r²SCAN on HSE06 geometries gives a pair made of chlorine incorporated on the oxygen sublattice and strontium incorporated on the zirconium sublattice in m-zirconium dioxide (charge -2, spin 1/2, on the O site with 3 Zr at a mean 2.09 Å, about C1 symmetry, nucleus: Zr with 7 O at 2.05 to 2.27 Å, 5.57 Å from the atom with the most spin) (remark: hardly checked against measurements for such a metal; the orbital term is left out, and may be large; the isotropic part lacks core polarization; in a test radical the isotropic part was over 25% off the all-electron value) a ⁹¹Zr anisotropic hyperfine coupling constant b (A∥ = a + 2b) of 0.34 MHz.